DFT results

We ran PBEsol on HSE06 geometries on S at the O position in monoclinic HfO2 (charge +3, spin 1/2, on the O site with 3 Hf at a mean 2.08 Å, about C1 symmetry, nucleus: O with 1 S at 1.98 Å and 3 Hf at 2.12 to 2.20 Å, 1.98 Å from the atom with the most spin) (remark: this charge is never the stable one) and found that its isotropic ¹⁷O hyperfine coupling a is -28.3 MHz, its axial ¹⁷O hyperfine coupling b (A∥ = a + 2b) is -19.4 MHz, its quadrupole coupling eQVzz/h of ¹⁷O is -4.34 MHz and its net spin on the atom (in its Voronoi cell) is 0.126 electrons.